First-principles data

## Ga₃AlP₄ (space group P-43m, cubic), lithium dopant on an aluminum site (Li_{Al}), an ordered alloy
DD-RSH-CAM results
distance from the Li atom to its nearest neighbour, P (charge -2): 2.34 Å
displacement of the Li atom from the lattice site (charge -2): 0.01 Å